Calculated properties

| formula | system | theory | remark | static permittivity perpendicular to c (at fixed strain) | static permittivity along c (at fixed strain) |
|---|---|---|---|---|---|
| wz-AlN:Zn,V with 25% Zn and 12.5% V as percentages of all cation sites | no applied stress, one SQS realization with cell contents Al$_{30}$Zn$_{12}$V$_{6}$N$_{48}$ | HSE | - | 10.66 | 13.13 |
| wurtzite AlN with Sc on 50% of the cation sites | (0001) film at -2% biaxial strain, one quasi-random Al24Sc24N48 cell | r2SCAN+rVV10 | not checked against measurements | 9.98 | 14.43 |
| wz-AlN:Zn,Hf with 12.5% Zn and 12.5% Hf as percentages of all cation sites | no applied stress, one SQS realization with cell contents Al$_{36}$Zn$_{6}$Hf$_{6}$N$_{48}$ | LDA | - | 9.39 | 13.71 |
| wurtzite AlN with Zn on 16.7% of the cation sites and Hf on 16.7% of the cation sites | (0001) film at -2% biaxial strain, one quasi-random Al32Zn8Hf8N48 cell | r²SCAN | not checked against measurements | 9.29 | 11.99 |